Simulation summary

| formula | system | functional | remark | result |
|---|---|---|---|---|
| a 3-atom Mo cluster on Si0.5Ge0.5(100)-(2×1), with one H on each dimer atom | lowest form found, including any reaction with the surface | DFT-PBEsol | the same calculation in r2SCAN+rVV10 missed its lab check; an atom lies within the surface; it reacts with the surface, and a lower structure may well be missing | excess energy per atom relative to the bulk metal 1.85 eV; E<sub>b</sub>/n relative to isolated gas-phase atoms (positive = bound) 5.27 eV |
| a 5-atom Rh cluster on Ti(0001) | lowest form found, unreacted with the surface | DFT-PBEsol | the same calculation in r2SCAN+rVV10 missed its lab check; a larger cell may hold a lower, longer shape; the program warned about an electronic state; the slab's magnetism may be an artefact | excess energy per atom relative to the bulk metal -0.93 eV; E<sub>b</sub>/n relative to isolated gas-phase atoms (positive = bound) 7.61 eV; fragmentation energy into adsorbed clusters of 3 and 2 atoms -0.01 eV |
| cluster of 6 Cu atoms on Ru(0001) | minimum-energy configuration found, non-reacted with the surface | r2SCAN+rVV10 | this method missed its lab check | excess energy per atom relative to the bulk metal 0.16 eV; E<sub>b</sub>/n relative to isolated gas-phase atoms (positive = bound) 3.97 eV; fragmentation energy into adsorbed clusters of 4 and 2 atoms 0.77 eV; fragmentation energy into adsorbed clusters of 3 and 3 atoms 0.70 eV |
| a 6-atom Ni cluster on bare TiN(111), ending in Ti | lowest form found, unreacted with the surface | DFT-PBEsol | the same calculation in r2SCAN+rVV10 missed its lab check; the slab's magnetism may be an artefact | excess energy per atom relative to the bulk metal -0.12 eV; E<sub>b</sub>/n relative to isolated gas-phase atoms (positive = bound) 5.58 eV; fragmentation energy into adsorbed clusters of 4 and 2 atoms 1.04 eV; fragmentation energy into adsorbed clusters of 3 and 3 atoms 0.86 eV |
| Co_3/Si(100)-p(2×2), clean, asymmetric dimers | minimum-energy configuration found, non-reacted with the surface | r2SCAN+rVV10 | this method missed its lab check; an atom lies within the surface; rests on an intact structure that is metastable against reacting with the surface; the reference is hcp Co, though this method puts fcc lower | excess energy per atom relative to the bulk metal 0.99 eV |
| m-HfO<sub>2</sub>(-111)-supported Fe_5 cluster (bare support) | minimum-energy configuration found, non-reacted with the surface | r2SCAN+rVV10 | this method missed its lab check | excess energy per atom relative to the bulk metal 1.71 eV; E<sub>b</sub>/n relative to isolated gas-phase atoms (positive = bound) 3.17 eV; fragmentation energy into adsorbed clusters of 3 and 2 atoms 2.11 eV |
| 3-atom aluminum cluster on an unsupported MoS<sub>2</sub> monolayer with one out of 16 upper-layer S atoms missing | minimum-energy configuration found, non-reacted with the surface | DFT-PBEsol | the same calculation in r2SCAN+rVV10 missed its lab check; a much lower form may have been missed; a cluster changed between flat and heaped in this method; the flat form isn't level | excess energy per atom relative to the bulk metal 0.68 eV; E<sub>b</sub>/n relative to isolated gas-phase atoms (positive = bound) 3.13 eV |
| a 3-atom W cluster on α-cristobalite SiO2(101) with 4.9 NH2 per nm² | lowest form found, unreacted with the surface | DFT-PBEsol | the same calculation in r2SCAN+rVV10 missed its lab check; rests on an intact structure that is metastable against reacting with the surface; the surface is metastable, as it has a lower form | excess energy per atom relative to the bulk metal 4.60 eV; E<sub>b</sub>/n relative to isolated gas-phase atoms (positive = bound) 4.55 eV |